When BaGa2GeSe6 (R3) is measured, the band gap is 2.81 eV. When BGGSe in #1 is calculated with evGW0 from r²SCAN, the smallest direct gap from eigenvalue self-consistent GW0 is 3.40 eV.
When MgZn2Se3 in #44 is calculated with evGW0 from r²SCAN, the smallest direct gap from eigenvalue self-consistent GW0 is 3.49 eV.